Crystal, Space group, Case, Functional, Remark, Result
InAs7O12, P1, -, rev-vdW-DF2, -, mass per unit volume 4.703 g/cm³; mean nearest-neighbour (NN) spacing 1.832 Å; unit-cell edge length a 5.525 Å; unit cell dimension b 6.746 Å; c 7.915 Å; mean bond length between the In site and its 3 nearest neighbours 2.079 Å
Sn4O5, No. 12, -, PBEsol, -, "mass per unit volume 6.520 g/cm³; mean nearest-neighbour (NN) spacing 2.182 Å; unit-cell edge length a 12.96 Å; unit cell dimension b 3.403 Å; c 7.874 Å; ∠(a, c) of the conventional cell 125.5 °"
CdNiLa2O6, No. 146, "ordering with R3 symmetry, 43% of pairs unlike", r²SCAN, -, mass per unit volume 6.968 g/cm³; mean nearest-neighbour (NN) spacing 2.026 Å; unit-cell edge length a 5.798 Å; c 26.76 Å
W3PtS6Se2, C2/m, -, r2SCAN+rVV10, -, "mass per unit volume 7.766 g/cm³; mean nearest-neighbour (NN) spacing 2.429 Å; unit-cell edge length a 24.17 Å; unit cell dimension b 3.335 Å; c 6.006 Å; ∠(a, c) of the conventional cell 104.3 °"
Hg3Sn2Se2Te3, No. 12, -, r²SCAN, -, "mass per unit volume 8.255 g/cm³; mean nearest-neighbour (NN) spacing 2.941 Å; unit-cell edge length a 14.15 Å; unit cell dimension b 4.280 Å; c 10.42 Å; ∠(a, c) of the conventional cell 118.4 °"
Al3Fe5, No. 229, biaxially strained by +2% in the (001) plane, PBEsol, -, mass per unit volume 6.557 g/cm³; mean nearest-neighbour (NN) spacing 2.457 Å; distance from aluminum to the closest atom in its first coordination shell 2.457 Å; first-shell Al bond distance (max.) 2.457 Å; lattice strain Δd/d0 of the (001) planes -1.849 %
Zn2Hg3Te5, No. 160, -, r²SCAN, -, mass per unit volume 6.959 g/cm³; mean nearest-neighbour (NN) spacing 2.739 Å; unit-cell edge length a 4.515 Å; c 55.58 Å; mean bond length between the Te site and its 4 nearest neighbours 2.772 Å
Ga2In2PSb3, No. 99, -, PBEsol, -, mass per unit volume 6.401 g/cm³; mean nearest-neighbour (NN) spacing 2.731 Å; unit-cell edge length a 3.886 Å; c 13.15 Å; mean bond length between the P site and its 6 nearest neighbours 2.680 Å
Sn4Ni2Ag, No. 166, -, r²SCAN, -, mass per unit volume 8.358 g/cm³; mean nearest-neighbour (NN) spacing 2.638 Å; unit-cell edge length a 4.237 Å; c 26.84 Å; mean bond length between the Ni site and its 8 nearest neighbours 2.657 Å
Cd2Ba, No. 74, -, r²SCAN, -, mass per unit volume 6.295 g/cm³; mean nearest-neighbour (NN) spacing 3.201 Å; unit-cell edge length a 5.284 Å; unit cell dimension b 8.450 Å; c 8.559 Å; mean bond length between the Cd site and its 4 nearest neighbours 3.044 Å
CrNb3MoN5, No. 44, -, r²SCAN, -, mass per unit volume 8.014 g/cm³; mean nearest-neighbour (NN) spacing 2.129 Å; unit-cell edge length a 3.029 Å; unit cell dimension b 4.275 Å; c 15.90 Å; mean bond length between the Mo site and its 6 nearest neighbours 2.205 Å
TaW7, Cmmm, -, r²SCAN, -, mass per unit volume 18.92 g/cm³; mean nearest-neighbour (NN) spacing 2.751 Å; unit-cell edge length a 6.366 Å; unit cell dimension b 8.999 Å; c 4.498 Å; closest interatomic contact involving tungsten 2.746 Å
GeAt2, P63mc, -, r2SCAN+rVV10, -, mass per unit volume 7.182 g/cm³; mean nearest-neighbour (NN) spacing 3.083 Å; unit-cell edge length a 4.313 Å; c 14.14 Å; mean bond length between the Ge site and its 6 nearest neighbours 3.083 Å
CuBa2O2Cl2, No. 139, -, r2SCAN+rVV10, -, mass per unit volume 5.344 g/cm³; mean nearest-neighbour (NN) spacing 2.526 Å; unit-cell edge length a 4.080 Å; c 16.47 Å; mean bond length between the Ba site and its 4 nearest neighbours 2.737 Å
Nb2KCsO6, No. 38, -, HSE06, -, mass per unit volume 5.197 g/cm³; mean nearest-neighbour (NN) spacing 2.048 Å; unit-cell edge length a 7.808 Å; unit cell dimension b 6.062 Å; c 6.127 Å; mean bond length between the Cs site and its 12 nearest neighbours 3.005 Å
GaInNa2S4, No. 38, -, HSE06, -, mass per unit volume 2.989 g/cm³; mean nearest-neighbour (NN) spacing 2.436 Å; unit-cell edge length a 3.869 Å; unit cell dimension b 7.753 Å; c 13.29 Å; mean first-shell distance at the S site 2.528 Å
Ag2Hg7, No. 162, -, r²SCAN, -, mass per unit volume 13.19 g/cm³; mean nearest-neighbour (NN) spacing 3.095 Å; unit-cell edge length a 5.402 Å; c 8.070 Å; mean bond length between the Hg site and its 12 nearest neighbours 3.194 Å
Cu3NS4, I-42m, -, r²SCAN, -, mass per unit volume 4.429 g/cm³; mean nearest-neighbour (NN) spacing 2.049 Å; unit-cell edge length a 5.066 Å; c 9.726 Å; mean bond length between the N site and its 4 nearest neighbours 1.924 Å
C10H10F4N2Zn, No. 14, -, r2SCAN+D3(BJ), -, "mass per unit volume 1.961 g/cm³; mean nearest-neighbour (NN) spacing 1.226 Å; unit-cell edge length a 6.958 Å; unit cell dimension b 17.54 Å; c 8.808 Å; ∠(a, c) of the conventional cell 109.2 °"
GaMnInH6, No. 149, -, PBEsol, doubtful, mass per unit volume 4.710 g/cm³; c 5.355 Å; mean bond length between the H site and its 2 nearest neighbours 1.757 Å
BiInCdTe, No. 160, -, PBEsol, -, mass per unit volume 6.474 g/cm³; mean nearest-neighbour (NN) spacing 2.859 Å; unit-cell edge length a 4.677 Å; c 22.90 Å; mean bond length between the Bi site and its 4 nearest neighbours 2.870 Å
Zn2Y, Fd-3m, -, PBEsol, -, mass per unit volume 6.640 g/cm³; mean nearest-neighbour (NN) spacing 2.843 Å; unit-cell edge length a 7.603 Å; mean bond length between the Y site and its 16 nearest neighbours 3.187 Å
Cu3V4InO12, No. 204, -, r²SCAN, -, mass per unit volume 6.047 g/cm³; mean nearest-neighbour (NN) spacing 1.958 Å; unit-cell edge length a 7.275 Å; mean bond length between the In site and its 12 nearest neighbours 2.533 Å
CdHg2SeTe2, No. 156, -, r²SCAN, -, mass per unit volume 7.035 g/cm³; mean nearest-neighbour (NN) spacing 2.763 Å; unit-cell edge length a 4.554 Å; c 11.14 Å; mean bond length between the Cd site and its 4 nearest neighbours 2.759 Å
SrCu4P3, P4/mmm, -, r²SCAN, -, mass per unit volume 5.883 g/cm³; mean nearest-neighbour (NN) spacing 2.462 Å; unit-cell edge length a 4.072 Å; c 7.402 Å; mean bond length between the Cu site and its 4 nearest neighbours 2.403 Å
Sn4ReTa3W4, No. 38, -, r²SCAN, -, mass per unit volume 13.82 g/cm³; mean nearest-neighbour (NN) spacing 2.771 Å; unit-cell edge length a 4.590 Å; unit cell dimension b 4.593 Å; c 22.10 Å; mean bond length between the Ta site and its 13 nearest neighbours 2.980 Å
NbMo3C2N2, No. 166, -, r²SCAN, -, mass per unit volume 8.538 g/cm³; mean nearest-neighbour (NN) spacing 2.146 Å; unit-cell edge length a 3.045 Å; c 31.45 Å; mean bond length between the Mo site and its 6 nearest neighbours 2.190 Å
AlIn2Se4, No. 112, -, r²SCAN, -, mass per unit volume 4.672 g/cm³; mean nearest-neighbour (NN) spacing 2.507 Å; unit-cell edge length a 5.661 Å; c 12.70 Å
PbZrCa2O6, No. 14, -, r²SCAN, -, "mass per unit volume 5.915 g/cm³; mean nearest-neighbour (NN) spacing 2.151 Å; unit-cell edge length a 5.625 Å; unit cell dimension b 5.848 Å; c 9.844 Å; ∠(a, c) of the conventional cell 124.6 °"
InNaAs, No. 2, -, PBEsol, -, mass per unit volume 4.760 g/cm³; mean nearest-neighbour (NN) spacing 2.809 Å; unit-cell edge length a 4.124 Å; unit cell dimension b 5.808 Å; c 7.106 Å; mean first-shell distance at the As site 2.987 Å
ReTa4S10, No. 8, -, r2SCAN+rVV10, -, "mass per unit volume 7.151 g/cm³; mean nearest-neighbour (NN) spacing 2.433 Å; unit-cell edge length a 18.01 Å; unit cell dimension b 3.285 Å; c 9.757 Å; ∠(a, c) of the conventional cell 98.10 °"
ZnCd3SeTe3, No. 156, -, PBEsol, -, mass per unit volume 5.767 g/cm³; mean nearest-neighbour (NN) spacing 2.681 Å; unit-cell edge length a 4.436 Å; c 14.60 Å; mean bond length between the Zn site and its 4 nearest neighbours 2.671 Å